r2SCAN on HSE06 geometries gives In on Sn's site next to In on Sn's site in rutile SnO2 in P42/mnm (charge -1, spin 1/2, about Cs symmetry) an integrated spin density summed over all In sites of -0.01 electrons, an integrated spin density summed over all O sites of 1.03 electrons and an integrated spin density summed over all Sn sites of -0.02 electrons. DD-PBE0 on HSE06 geometries predicts that a silicon atom occupying an indium lattice site neighboring a missing phosphorus atom in ZB indium phosphide (charge +1, spin 1/2, about Cs symmetry) has an integrated spin density summed over all In sites of 0.18 electrons, an integrated spin density summed over all P sites of 0.33 electrons and an integrated spin density summed over all Si sites of 0.49 electrons. r2SCAN on HSE06 geometries gives Rh on In's site in bixbyite In2O3 in Ia-3 (charge +1, spin 1/2, on the In site with 6 O at a mean 2.18 Å, about Ci symmetry) an integrated spin density summed over all In sites of 0.02 electrons, an integrated spin density summed over all O sites of 0.30 electrons and an integrated spin density summed over all Rh sites of 0.69 electrons.